In2CTe (R3m, #160), +1% isotropic strain within the (0001) plane
functional: GGA-PBEsol
volume: 25 Å³ per atom

Si3C (P3m1, #156), (0001) biaxial strain, ε_∥ = +2.4%, ε_⊥ = 0
functional: GGA-PBEsol
density of states within about 0.4 eV of the Fermi level: 0.187 states/eV per atom
energy relative to the unstrained cell: 10.28 meV/atom
mean in-plane stress, positive in tension: 5.187 GPa